Computed values

[DFT-PBEsol] Bi4 Cd1 Ge1 In2 (I-42m, tetragonal): E_f = 0.11 eV/atom
[DFT-PBEsol] Bi3 Ga1 Sn1 Zn1 (Imm2, orthorhombic): elastic Debye temperature θD = 157.5 K
[DFT-r2SCAN] Rb4SiO4 (P-1), -3% uniaxial strain along [100]: theoretical minimum direct energy gap = 3.438 eV
[DFT-PBEsol] VCo3 (I4/mmm), on the lattice of VPd3 (remark: doubtful): D(E) averaged from about 0.2 eV below to about 0.2 eV above EF = 1.416 states/eV per atom, mean Fermi velocity ⟨vF⟩ = 2.243 10⁵ m/s, spin polarisation in the vicinity of the Fermi level = -66.78 %, largest local magnetic moment (spin contribution) = 1.520 μ_B
[DFT-r2SCAN] Ag2 Cu3 Rh1 (P3m1, trigonal): V/N = 14.0 A^3/atom
[MACE-MPA-0 (machine-learned potential)] Co1 Mo1 Ru6 (Cmm2, orthorhombic), ε_[010] = +0.8%, uniaxial: strain energy per atom = 1.327 meV atom⁻¹, uniaxial stress (+ tensile, − compressive) = 3.845 GPa
[r2SCAN+rVV10] C28H20N2O2S2 (P2_1/c, monoclinic), at p = 1.5 GPa: theoretical energy band gap = 1.22 eV
[TM] Al1 C2 Nb1 W2 (P6_3/mmc, hexagonal): V/N = 12.5 A^3/atom
[DFT-r2SCAN] Fe1 Mn1 (Pm-3m, cubic) (remark: doubtful): energy difference ΔE with respect to the Pmma phase = -292.4 meV atom⁻¹
[DFT-PBEsol] Al1 Ir1 O4 (I4_1md, tetragonal), at p = 5 GPa: V/N = 9.6 A^3/atom
[DFT-HSE06] Cd1 In4 P4 S1 (R3m, rhombohedral), under biaxial strain of +1% in the (0001) plane: cell length a = 4.210 Å, cell parameter along the c axis = 50.84 Å, mass density = 4.645 g/cm³, mean distance to the closest neighbouring atom = 2.542 Å, minimum distance from In to its nearest neighbors = 2.502 Å, maximum distance from In to its first-shell neighbors = 2.577 Å
[SevenNet-0 (machine-learned potential)] In2Ga5As5Sb2 (R3m): VRH shear modulus G = 19.60 GPa, Hill-averaged Young's modulus = 51.62 GPa, elastic constant C11 = 76.08 GPa, elastic constant C12 = 35.15 GPa, elastic constant C13 = 30.77 GPa, elastic constant C33 = 76.93 GPa
[DFT-PBEsol] Fe1 Ge3 Ir4 Sr2 (P-4m2, tetragonal), ε_[110] = -1.5%, uniaxial: D(E) averaged from about 0.2 eV below to about 0.2 eV above EF = 0.591 states/eV per atom, spin polarisation in the vicinity of the Fermi level = -33.61 %, largest local magnetic moment (spin contribution) = 2.750 μ_B, strain energy per atom = 2.011 meV atom⁻¹, uniaxial stress (+ tensile, − compressive) = -2.353 GPa
[DFT-PBEsol] Pd1 Si4 (Ccce, orthorhombic) (remark: doubtful): D(E) averaged from about 0.2 eV below to about 0.2 eV above EF = 0.193 states/eV per atom
[DFT-r2SCAN] Ni4 Zr3 (I4/mmm, tetragonal): E_f = -0.26 eV/atom
[PBEsol+DMFT] As3 Rh4 Sb1 Zr4 (P-43m, cubic): theoretical energy band gap = 1.14 eV
[DFT-r2SCAN] Ag5 Cr1 (Cmmm, orthorhombic): magnetization M = 0.74 μB/atom
[DFT-PBEsol] Co4 Fe3 Ga1 (P4/mmm, tetragonal): E_f = -0.12 eV/atom
[DFT-r2SCAN] Co1 Fe1 Ta2 Zr2 (P42_12, tetragonal): D(E) averaged from about 0.4 eV below to about 0.4 eV above EF = 1.093 states/eV per atom
[DFT-HSE06] La1 O1 S1 (Cmce, orthorhombic): theoretical minimum direct energy gap = 3.135 eV
[DFT-HSE06] As1 Au1 F6 (Fm-3m, cubic): theoretical minimum direct energy gap = 2.185 eV
[HSE06+D3(BJ)] Sn3 Ta2 Te10 (P-3m1, trigonal), +3% equibiaxial strain in (0001), other strain components zero: D(E) averaged from about 0.4 eV below to about 0.4 eV above EF = 0.335 states/eV per atom
[mTASK] Lu2 S1 Se2 (Immm, orthorhombic), ε_[001] = -2%, uniaxial: CBM effective mass = 0.41 m_e
[DFT-PBEsol] Mg1 Pd3 (Pmmn, orthorhombic), at p = 6 GPa: V/N = 14.4 A^3/atom